HSE06@PBE gives an ultrathin sheet of tungsten diselenide (WSe₂) a calculated Eg^dir of 2.284 eV.
PET-OMat-S (machine-learned potential) predicts that NbSbTe₈ (P422) (1/1 SL) has a heat of formation of -0.10 eV atom⁻¹.
RPBE gives hexagonal nickel(II) sulfide a heat of formation of -0.20 eV atom⁻¹. Experiment gives it a formation enthalpy of -0.481 eV/atom (NiAs type, 298 K).
GGA-PBE predicts that ScNbSi₂ (Pmn2₁) has a calculated E_gap of 0.00 eV.
SevenNet-l3i5 (machine-learned potential) gives CdPbHg₂Se₄ (P3m1) (2/2 SL) a heat of formation of -0.36 eV atom⁻¹.
HSE06 hybrid DFT gives an ultrathin sheet of PbBi₂Te₄ (parallel-stacked bilayer, Te on top of Bi) a VBM depth below vacuum of 5.45 eV.
DFT-LDA gives MoWSi2C4 (P3m1) (2 + 2 superlattice) a calculated E_gap of 0.00 eV.
PET-OMat-S (machine-learned potential) gives SnGeSi4 (I-4m2) (1 + 1 superlattice) a heat of formation of 0.09 eV atom⁻¹.